DFT results

Within HSE06 hybrid DFT, a Pd interstitial in zinc blende ZnS (space group F-43m, cubic) (remark: a lower state may be missing; this method missed its lab check on levels) is found to have a zero-phonon energy for electron capture at a centre of charge +1 of 2.45 eV, a Franck–Condon relaxation energy on electron trapping by the +1 charge state of 0.91 eV, a peak emission energy E<sub>em</sub> for electron capture at charge +1 (if radiative) of 1.54 eV and a full width at half maximum of the emission band at 300 K for electron capture at charge +1 of 0.52 eV.

Within HSE06 hybrid DFT, substitutional vanadium on the Nb site in ζ-Nb<sub>2</sub>O<sub>5</sub> (remark: this method missed its lab check on levels) is found to have a zero-phonon transition energy for hole capture by the q = -1 defect of 2.38 eV, a Franck–Condon shift for hole capture at charge -1 of 1.12 eV, an average phonon energy ⟨ħω⟩ for hole trapping at a defect of charge -1 of 82 meV, a S (Huang–Rhys, lower bound) for h⁺ capture at q = -1 of 13.6, a classical hole capture barrier from the configuration coordinate diagram (initial charge -1) of 0.36 eV and a peak emission energy E<sub>em</sub> for hole capture at charge -1 (if radiative) of 1.27 eV.

Within r2SCAN+rVV10 with HSE06 band edges, substitutional Au on the Hf site in 1T-HfS<sub>2</sub> (space group P-3m1, trigonal) (remark: a charge may not be stable) is found to have a zero-phonon energy for electron capture at a centre of charge 0 of 1.15 eV, a Franck–Condon relaxation energy on electron trapping by the 0 charge state of 0.55 eV, an average phonon energy for electron capture in charge state 0 of 24 meV, a Huang–Rhys factor (lower bound) for electron capture in the 0 charge state of 23.1, a classical ΔE<sub>b</sub> for nonradiative electron capture at charge 0 of 0.16 eV and a full width at half maximum of the emission band at 300 K for electron capture at charge 0 of 0.41 eV.

Within HSE06 hybrid DFT, substitutional Au on the Al site in AlIn<sub>3</sub>As<sub>4</sub> (space group P-43m, cubic) (alloy with an ordered atomic arrangement) (remark: a lower state may be missing) is found to have a zero-phonon energy for electron capture at a centre of charge 0 of 0.57 eV.

A Pd interstitial in TiZrPb<sub>2</sub>O<sub>6</sub> (space group R3m, rhombohedral) was studied in r2SCAN with HSE06 band edges (remark: a lower state may be missing; a charge may not be stable), where its zero-phonon transition energy for hole capture by the q = +1 defect equals 2.16 eV, its Franck–Condon shift for hole capture at charge +1 equals 1.16 eV and its photoluminescence linewidth at 300 K for recombination of a valence-band hole with the defect in charge state +1 equals 0.65 eV.

C on Ga's site in GaAlSb2 (space group P-4m2) (an ordered alloy) was studied in DD-RSH-CAM (remark: this method missed its lab check on levels), where its zero-phonon transition energy for hole capture by the q = 0 defect equals 0.58 eV, its Franck–Condon shift for hole capture at charge 0 equals 0.11 eV, its average phonon energy ⟨ħω⟩ for hole trapping at a defect of charge 0 equals 25 meV, its S (Huang–Rhys, lower bound) for h⁺ capture at q = 0 equals 4.4, its classical hole capture barrier from the configuration coordinate diagram (initial charge 0) equals 0.48 eV and its peak emission energy E<sub>em</sub> for hole capture at charge 0 (if radiative) equals 0.47 eV.

Within DD-RSH-CAM, a Mn interstitial in B20 RuSi (remark: an unsure finite-size correction; a lower state may be missing; a charge may not be stable; this method missed its lab check on levels) is found to have a zero-phonon transition energy for hole capture by the q = -1 defect of 0.24 eV.

Within DD-RSH-CAM, substitutional P on the Mg site in Zn<sub>7</sub>MgSe<sub>8</sub> (space group F-43m, cubic) (alloy with an ordered atomic arrangement) is found to have a zero-phonon transition energy for hole capture by the q = 0 defect of 2.02 eV, a Franck–Condon shift for hole capture at charge 0 of 0.91 eV, an average phonon energy ⟨ħω⟩ for hole trapping at a defect of charge 0 of 11 meV, a S (Huang–Rhys, lower bound) for h⁺ capture at q = 0 of 79.6, a classical hole capture barrier from the configuration coordinate diagram (initial charge 0) of 0.34 eV and a peak emission energy E<sub>em</sub> for hole capture at charge 0 (if radiative) of 1.11 eV.

Within HSE06 hybrid DFT, substitutional K on the In site in AlInP<sub>2</sub> (space group P-4m2, tetragonal) is found to have a zero-phonon transition energy for hole capture by the q = -2 defect of 1.18 eV, a Franck–Condon shift for hole capture at charge -2 of 0.32 eV, an average phonon energy ⟨ħω⟩ for hole trapping at a defect of charge -2 of 26 meV, a S (Huang–Rhys, lower bound) for h⁺ capture at q = -2 of 12.6, a classical hole capture barrier from the configuration coordinate diagram (initial charge -2) of 0.56 eV and a peak emission energy E<sub>em</sub> for hole capture at charge -2 (if radiative) of 0.85 eV.

Within DD-RSH-CAM, a Pt interstitial in cubic BP (remark: a lower state may be missing; this method missed its lab check on levels) is found to have a zero-phonon energy for electron capture at a centre of charge +1 of 1.54 eV.

Re on In's site in InAl3As4 (space group P-43m) (an ordered alloy) was studied in DD-RSH-CAM, where its zero-phonon energy for electron capture at a centre of charge +1 equals 1.54 eV, its Franck–Condon relaxation energy on electron trapping by the +1 charge state equals 0.09 eV, its peak emission energy E<sub>em</sub> for electron capture at charge +1 (if radiative) equals 1.45 eV and its full width at half maximum of the emission band at 300 K for electron capture at charge +1 equals 0.16 eV.

Within DD-RSH-CAM, interstitial Cr in Dy2O3 (space group Ia-3) (remark: a lower state may be missing; this method missed its lab check on levels) is found to have a zero-phonon transition energy for hole capture by the q = +2 defect of 3.66 eV, a Franck–Condon shift for hole capture at charge +2 of 1.87 eV, an average phonon energy ⟨ħω⟩ for hole trapping at a defect of charge +2 of 52 meV, a S (Huang–Rhys, lower bound) for h⁺ capture at q = +2 of 35.7, a classical hole capture barrier from the configuration coordinate diagram (initial charge +2) of 0.42 eV and a peak emission energy E<sub>em</sub> for hole capture at charge +2 (if radiative) of 1.78 eV.

Within r2SCAN with HSE06 band edges, substitutional vanadium on the B site in c-BN (remark: this method missed its lab check on levels) is found to have a zero-phonon energy for electron capture at a centre of charge +1 of 3.54 eV, a Franck–Condon relaxation energy on electron trapping by the +1 charge state of 0.51 eV, an average phonon energy for electron capture in charge state +1 of 129 meV, a Huang–Rhys factor (lower bound) for electron capture in the +1 charge state of 3.9, a classical ΔE<sub>b</sub> for nonradiative electron capture at charge +1 of 4.55 eV and a full width at half maximum of the emission band at 300 K for electron capture at charge +1 of 0.61 eV.

Within HSE06 hybrid DFT, a Ru interstitial in Al<sub>4</sub>Sb<sub>3</sub>As (space group P-43m, cubic) (alloy with an ordered atomic arrangement) (remark: a lower state may be missing; this method missed its lab check on levels) is found to have a zero-phonon energy for electron capture at a centre of charge +1 of 0.80 eV, a Franck–Condon relaxation energy on electron trapping by the +1 charge state of 0.14 eV, an average phonon energy for electron capture in charge state +1 of 25 meV, a Huang–Rhys factor (lower bound) for electron capture in the +1 charge state of 5.5, a classical ΔE<sub>b</sub> for nonradiative electron capture at charge +1 of 0.78 eV and a peak emission energy E<sub>em</sub> for electron capture at charge +1 (if radiative) of 0.66 eV.

Within r2SCAN+rVV10 with HSE06 band edges, substitutional Pd on the Bi site in BiSbTe<sub>3</sub> (space group P2/m, monoclinic) (alloy with an ordered atomic arrangement) (remark: an unsure finite-size correction; this method missed its lab check on levels) is found to have a zero-phonon transition energy for hole capture by the q = -3 defect of 0.34 eV.

Pt on Y's site in rhombohedral YOF (space group R-3m) was studied in DD-RSH-CAM, where its zero-phonon energy for electron capture at a centre of charge 0 equals 5.45 eV, its Franck–Condon relaxation energy on electron trapping by the 0 charge state equals 1.33 eV, its average phonon energy for electron capture in charge state 0 equals 73 meV, its Huang–Rhys factor (lower bound) for electron capture in the 0 charge state equals 18.2, its classical ΔE<sub>b</sub> for nonradiative electron capture at charge 0 equals 3.18 eV and its peak emission energy E<sub>em</sub> for electron capture at charge 0 (if radiative) equals 4.11 eV.